Formula	System	Theory	Remark	Result
two-step thermal ALD of Ir on the Ir(111) substrate (A: Ir(Me-amd)(CO)₂, B: (CH₃)₃CNH₂)	doses: 10 Pa for 2 s then 100 Pa for 10 s, with 5 s purges, Me-amd: N,N'-dimethylacetamidinate	a mean-field microkinetic model on rev-vdW-DF2 (worse than guessing on published processes)	this model missed its lab check; the model has no sink for the precursor's carbon, so any that stays limits growth; no growth of Ir, with solid C favoured; that may be false, as this functional puts deposition too far uphill; not yet steady	net Ir atom uptake per ALD cycle at 200 °C 0.086 atoms/nm²
thermal ALD of IrSi on Si-terminated IrSi(011) (axes b < a < c) from Ir(EtCp)(cod), then Si2Cl6, then H2	doses: 10 Pa for 2 s then 100 Pa for 10 s then 100 Pa for 10 s, with 5 s purges, cod: 1,5-cyclooctadiene	a mean-field microkinetic model on optB88-vdW//rev-vdW-DF2 (worse than guessing on published processes)	this model missed its lab check; growth from the precursor alone may be false; the model has no sink for the precursor's carbon, so any that stays limits growth; no growth of IrSi, with solid C favoured; that may be false, as this functional puts deposition too far uphill; not yet steady	net Ir atom uptake per ALD cycle at 200 °C 0.00 atoms/nm²; net Si atom uptake per ALD cycle at 200 °C 0.0069 atoms/nm²; net Ir atom uptake per ALD cycle at 300 °C 0.00 atoms/nm²; net Si atom uptake per ALD cycle at 300 °C 0.00 atoms/nm²; net Ir atom uptake per ALD cycle at 400 °C 0.015 atoms/nm²; net Si atom uptake per ALD cycle at 400 °C 0.023 atoms/nm²